With r2SCAN ΔSCF, we obtain for an In atom (with a share of the trapped electrons; neighbours O at 2.09, 2.11, 2.22 and 2.33 Å; nearest metal In at 2.86 Å; 2.14 Å from the defect) at an O vacancy (charge 0; the missing O was bonded to 3 In; nearest metals In at 1.9 Å, In at 2.1 Å, In at 2.4 Å, Ga at 3.3 Å and Ga at 3.6 Å) in low-density a-InGaZnO4 model with ρ = 4.75 g·cm⁻³ (remark: not checked against measurements; a learned potential made the glass) an E_B(In 3d) − ⟨E_B(In 3d, defect-free film)⟩ of -0.08 eV.

Calculations on SiH3 adsorbed on Ir(111), with a quarter layer of O in fcc hollows (2×2) (coverage 0.98 per nm², reacted: split into Si (on Ir and O), OH (with O from the surface, unbound) and 2 × H (on Ir), 3 Si-H bonds opened) with RPBE (remark: not checked against measurements; other products may be lower) yield an energy of reactive adsorption from the gas phase, negative for exothermic adsorption of -5.28 eV.

Calculations on a cluster of 6 rhodium atoms on the otherwise adsorbate-free (110) face of rutile TiO2 (lowest-energy structure found, unreacted with the surface) with r2SCAN+rVV10 (remark: this method missed its lab check; depends on the slab's thickness) yield an energy gain per atom on clustering of isolated adatoms (positive if clustering is favourable) of 1.21 eV, an E/atom above the bulk metal of 1.93 eV, a binding energy per atom relative to free atoms (positive = bound) of 3.86 eV, a binding energy relative to separate adsorbed clusters of 4 and 2 atoms (positive if bound) of 1.89 eV and a binding energy relative to separate adsorbed clusters of 3 and 3 atoms (positive if bound) of 2.35 eV.

Calculations on a Zn atom (bonded to 4 O at 1.89 to 2.06 Å) in amorphous oxide with a metal composition of In:Ga:Zn = 10:1:1 (quenched, defect-free, sample ID 3) with r2SCAN (remark: such values missed their lab check; a learned potential made the glass) yield a ⁶⁷Zn quadrupolar coupling constant C_Q of 21.8 MHz and a quadrupolar asymmetry of 0.64.

With r2SCAN + Landauer transport, we obtain for N at the Σ9 (221)[1-10] symmetric tilt boundary in face-centred cubic Rh (interstitial solute, N/A = 2.31 nm⁻²) (remark: this method missed its lab check on pure metals' clean boundaries; may not be converged) an increase in resistance-area product over the clean boundary of 0.066 fΩ m², an areal resistance of 0.470 fΩ m², a mean electron reflectance of 51.4 % and an area-normalized Landauer conductance of 1.095 ×10¹⁵ S/m².

Calculations on the substitutional Al-Al pair on Mo sites in Mo (Im-3m) (108-site supercell, 2.76 Å apart, on lattice sites 2.73 Å apart, sharing no host neighbours) with r2SCAN yield a relaxation volume change ΔV_rel on pairing of 0.3 Å³, a maximum host-atom displacement of 0.04 Å, a Bader charge on Al of 0.99 e, a nearest Al–Mo separation of 2.75 Å and an off-center displacement of Al of 0.01 Å.

With LAK on r2SCAN geometries, we obtain for an O atom (neighbours Zn at 1.91 Å (which has 4 O), Zn at 1.95 Å (3 O), Zn at 1.98 Å (4 O), In at 2.15 Å (6 O); 2.37 Å from the defect) at an O vacancy holding one H (charge -1; as H on metal; the missing O was bonded to 2 In and 2 Zn; nearest metals Zn at 1.9 Å, Zn at 2.0 Å, In at 2.2 Å, In at 2.4 Å and Zn at 3.3 Å) in amorphous indium zinc oxide with an atomic In:Zn ratio of 1:2 (remark: such values missed their lab check; a learned potential made the glass; it may ionize in a larger cell; metals trap two of the electrons, and in HSE06 such forms are almost never as stable as charge +1; the sign means little, as η is near 1) an electric quadrupole coupling constant C_Q of the O-17 nucleus of 2.43 MHz and a quadrupolar asymmetry of 0.92.

With HSE06 on r2SCAN+rVV10 geometries, we obtain for Al-doped rutile TiO2 with 2 Al replacing Ti and 1 O vacancy per 8 formula units ((100) film, biaxial strain ε = -1%, minimum-energy configuration among those sampled, P1) (remark: not checked against measurements) a calculated bandgap energy of 3.80 eV.

Calculations on the band of the bend of OH bonded to Si (the higher in wavenumber of 2 such; one mode per cell) at the reacting site after the step O-H* + SiPh(OMe)3 → O-SiPh(OMe)2* + MeOH on α-cristobalite SiO2(101) with 4.9 single silanols per nm² (1.6 nm² cell) with rev-vdW-DF2 (remark: not checked against measurements; the product may have lower forms) yield an IR intensity per cell with the field normal to the surface of 8.4 km/mol.

With PBE0-D3(BJ)/SMD//B3LYP-D4, we obtain for cleavage of the Si–C bond in SiF3-CH3, a molecular model of low-k organosilicate glass, by aqueous HF + H3O⁺ (3 additional explicit water molecules, 1 M preassociated etchant, associative pathway) (remark: this method missed its lab check; the change with temperature is unreliable) a log10 of the per-bond transition state theory rate in s⁻¹ at 80 °C with 1 M preformed etchant complex of -11.2.

Calculations on an O atom (neighbours Ga at 1.86 Å (which has 4 O), Zn at 1.95 Å (4 O), Zn at 1.97 Å (4 O)) in amorphous oxide with a metal composition of In:Ga:Zn = 2:2:1 (quenched, defect-free, sample ID 5) with r2SCAN ΔSCF (remark: not checked against measurements; a learned potential made the glass) yield an E_B(O 1s) − ⟨E_B(O 1s, defect-free film)⟩ of -0.10 eV.

Calculations on zinc blende Al0.67Sc0.33N with P on 8.33% of the anion sites (stress-free, Al32Sc16P4N44 SQS supercell, one configuration) with PBEsol (remark: not checked against measurements) yield an a-axis lattice parameter of 4.611 Å.

With one-shot HSE06 on r2SCAN+rVV10 orbitals and geometries, we obtain for a free-standing (011) film of 6 cation layers cut from polar orthorhombic (Pca21) Hf0.5Zr0.5O2 (polar axis c, Hf and Zr in alternate planes, with 1 × (OH⁻ added on the positive face and H⁺ added on the negative face) per 37 Å² cell) (remark: not checked against measurements; sensitive to the arrangement of H; the k-mesh can miss a band edge) an ionization potential of the positively poled surface of 7.58 eV, an IE of the P⁻ face of 6.48 eV, an electron affinity (positive polarization face) of 2.50 eV, an electron affinity χ of the negatively poled surface of 1.40 eV and a calculated bandgap energy (counting any surface states) of 5.08 eV.

Calculations on an O atom (bonded to 3 Ga at 1.83 to 1.87 Å) in amorphous Ga-Zn oxide (Ga:Zn = 2:1) (defect-free, quenched sample 2) with HSE06 on r2SCAN geometries (remark: such values missed their lab check; a learned potential made the glass) yield an electric quadrupole coupling constant C_Q of the O-17 nucleus of 5.78 MHz.

With PBE0-D3(BJ)/SMD//B3LYP-D4, we obtain for Si-C cleavage by OH⁻(aq) in Si(OH)3-C(SiH3)3 (cluster model for SiC or SiCO) (extra explicit waters: 3, etchant: 1 M, mechanism: associative) (remark: this method missed its lab check) a Gibbs energy of activation at 25 °C taken as the largest increase from the reactants or any preceding minimum of 68.0 kJ mol⁻¹ and a log10 of the Eyring rate constant per bond (s⁻¹) at 25 °C and 1 M etchant of 0.9.

Calculations on a Mn substitutional neighboring a vacancy in Ru (in the lowest-energy configuration along its migration path) with PBEsol (remark: a rival form or path lies close; this method missed its lab check) yield a V_rel of -5.9 Å³.

With scalar-relativistic Hartree-Fock, we obtain for an isolated neutral Kr–Te atom pair (pair energy minus the sum of the isolated-atom energies, lowest state found) (remark: not checked against measurements) an energy relative to the separated atoms at R = 0.7 Å of 956.7 eV, an energy relative to the separated atoms at R = 0.8 Å of 584.3 eV, an energy relative to the separated atoms at R = 0.9 Å of 366.5 eV, an energy relative to the separated atoms at R = 1 Å of 239.7 eV, an energy relative to the separated atoms at R = 1.1 Å of 162.5 eV and an energy relative to the separated atoms at R = 1.2 Å of 112.5 eV.

With RPBE//rev-vdW-DF2, we obtain for the elementary step CH3C(CH2)(CH3)NH2* + * → CH3C(CH)(CH3)NH2* + H* on Ni(111) (remark: not checked against measurements) a reaction energy relative to isolated adsorbed species, without coadsorbate interactions of -0.15 eV.

With HISS, we obtain for Re substituting for Hf in monoclinic HfO2 (P2_1/c) (N↑ − N↓ equivalent to 3 μB at q = 0 and 2 μB at q = -1) (remark: the host also self-traps holes; such values missed their lab check) an emission linewidth at 0 K for hole capture by the -1 charge state of 0.55 eV.

With LAK on r2SCAN geometries, we obtain for an O atom (bonded to 3 Ga; 3.08 Å from the defect) at interstitial H (charge -1; as H on metal; nearest metals Ga at 1.6 Å, Ga at 2.4 Å, Ga at 2.9 Å, Ga at 3.0 Å and Zn at 3.1 Å) in amorphous Ga-Zn oxide (Ga:Zn = 5:1) (remark: such values missed their lab check; a learned potential made the glass; usually not the lowest form at this charge) an electric quadrupole coupling constant C_Q of the O-17 nucleus of 3.24 MHz.

Calculations on Be on In's site next to interstitial H in zinc-blende InP (F-43m) (charge 0, C3v symmetry, local vibrational mode: the 3rd highest of 7 found about its light atoms, a bend or wag of H across its bond to P, 2-fold degenerate) with r2SCAN (remark: further local modes may be missing) yield a wave number within the harmonic approximation of 500 1/cm and a vibrational wavenumber in the harmonic approximation using a cell with 64 sites and a single k point of 502 1/cm.

With transition-state theory on HSE06-D3(BJ)//r2SCAN+rVV10, we obtain for the reaction N-H* + Hf(MeCp)2Me(OMe) → N-Hf(MeCp)2(OMe)* + CH4 (Hf(MeCp)2Me(OMe) = methoxo(methyl)bis(methylcyclopentadienyl)hafnium) on amorphous Si3N4 with 4.3 NH2 and 4.3 NH per nm² (1.16 nm² cell, gas at 10 Pa) (remark: r2SCAN+rVV10 missed its lab check on sticking probabilities; its edge-sharing tetrahedra may be unusually reactive; one patch of a glass that a learned potential made; the slab has a lower form; with estimated vibrations) a log10(r_net / s⁻¹) per site at 150 °C, competing reactions neglected of -3.7, a log10(r_net / s⁻¹) per site at 250 °C, competing reactions neglected of -3.9, a log10(r_net / s⁻¹) per site at 350 °C, competing reactions neglected of -4.0 and a log10(r_net / s⁻¹) per site at 450 °C, competing reactions neglected of -4.1.

Calculations on the gas-phase protolysis WO2Cl2 + HI → WO2ClI + HCl with ωB97M-V//ωB97X-D3(BJ) yield an Eckart tunneling correction factor for the highest transition state at 100 °C of 1.3, an Eckart tunneling correction factor for the highest transition state at 200 °C of 1.2, an Eckart tunneling correction factor for the highest transition state at 300 °C of 1.1 and an Eckart tunneling correction factor for the highest transition state at 400 °C of 1.1.

Calculations on the dissociation of Al(acac)Cl* into Al(acac)* and Cl* on Al/Co-terminated CoAl(110) (acac: acetylacetonate) with harmonic transition-state theory on optB88-vdW//rev-vdW-DF2 (remark: the same calculation in rev-vdW-DF2 missed its lab check on barriers) yield a log10 of the reverse rate constant in s⁻¹ at 300 °C, per site at unit coverages of 10.5.

With scalar-relativistic LDA, we obtain for an isolated neutral Ga–In atom pair (lowest electronic state found, head-on collision, vs. center-of-mass energy) (remark: not checked against measurements) a distance of closest approach r_0 at E = 1 eV of 1.919 Å, a distance of closest approach r_0 at E = 3 eV of 1.807 Å, a distance of closest approach r_0 at E = 10 eV of 1.603 Å, a distance of closest approach r_0 at E = 30 eV of 1.371 Å, a distance of closest approach r_0 at E = 100 eV of 1.110 Å and a distance of closest approach r_0 at E = 300 eV of 0.879 Å.

With LAK on r2SCAN geometries, we obtain for an O atom (bonded to 3 In and 1 Zn; 2.61 Å from the defect) at an O vacancy holding two H (charge 0; as two H on metals; the missing O was bonded to 3 In; nearest metals In at 2.0 Å, In at 2.1 Å, In at 2.3 Å, In at 2.8 Å and In at 3.3 Å) in amorphous indium zinc oxide with an atomic In:Zn ratio of 5:1 (remark: such values missed their lab check; a learned potential made the glass) an electric quadrupole coupling constant C_Q of the O-17 nucleus of 2.37 MHz.

With r2SCAN+rVV10, we obtain for polar orthorhombic (Pca21) ZrO2 with Ge on 6.25% of the cation sites (stress-free, Zr30Ge2O64 SQS supercell, one configuration) a V per cation of 33.84 Å³ and a mean polar displacement of the anions from their fluorite sites of 0.234 Å.

Calculations on the surface reaction OSiO* → SiO* + O* on the Ni-terminated δ-Ni2Si(100) surface (axes b < a < c) with harmonic transition-state theory on optB88-vdW//rev-vdW-DF2 (remark: the same calculation in rev-vdW-DF2 missed its lab check on barriers) yield a log10 k_fwd (s⁻¹) at 200 °C of 5.8, a log10 k_fwd (s⁻¹) at 300 °C of 7.1, a log10 k_fwd (s⁻¹) at 400 °C of 8.0 and a log10 of the reverse rate constant in s⁻¹ at 300 °C, per site at unit coverages of 10.6.

With r2SCAN ΔSCF on r2SCAN+rVV10 geometries, we obtain for a surface Al atom (bonded to 3 N, and to O of the adsorbate; 0.1 Å above the adsorbate-free surface's top heavy atom; one of 2 alike) beside reacted H2O2 (split into O2 (on Al) and 2 × H (on N)) on clean AlN(10-10) (at a coverage of 1.08/nm²) (remark: its lab check passed, but had no case like this; other products may be lower) an Al 2p3/2 CLS relative to the substrate component of 0.26 eV, an Al 2p3/2 CLS in the initial-state approximation, relative to the substrate peak of -0.07 eV and a relaxation contribution to the Al 2p3/2 chemical shift with respect to the substrate peak of 0.33 eV.

Calculations on gaseous Si(CH2tBu)F3⁻ (doublet, anion of: trifluoro(neopentyl)silane) with ωB97X-D3(BJ) (remark: the ion is at best metastable) yield a Si partial atomic charge (Hirshfeld) of 0.19 e, a Hirshfeld charge on the neopentyl ligand of -0.30 e, a Hirshfeld q_min(F) of -0.31 e, a highest net charge on an individual fluorine atom from Hirshfeld population analysis of -0.28 e, an integrated spin density on the Si atom (Hirshfeld partitioning) of 0.66 and a Hirshfeld spin population on the neopentyl ligand of 0.11.

With HSE06 on r2SCAN geometries, we obtain for an O atom (bonded to 1 In, 1 Ga and 2 Zn at 1.97 to 2.23 Å) in amorphous oxide with a metal composition of In:Ga:Zn = 4:2:3 (quenched, defect-free, sample ID 5) (remark: such values missed their lab check; a learned potential made the glass; the sign means little, as η is near 1) an electric quadrupole coupling constant C_Q of the O-17 nucleus of 1.37 MHz.

Calculations on the vapor-phase conversion of BCl3 and SiH3N(CH3)2 into BCl2N(CH3)2 and SiH3Cl by exchange of ligands with transition-state theory with Eckart tunneling on ωB97M-V//ωB97X-D3(BJ) (remark: not checked against measurements; overstated, as the saddle lies below the reactants) yield a common logarithm of the limiting high-pressure reaction probability per collision at 100 °C of -3.0, a common logarithm of the limiting high-pressure reaction probability per collision at 200 °C of -3.7, a common logarithm of the limiting high-pressure reaction probability per collision at 300 °C of -4.1 and a common logarithm of the limiting high-pressure reaction probability per collision at 400 °C of -4.4.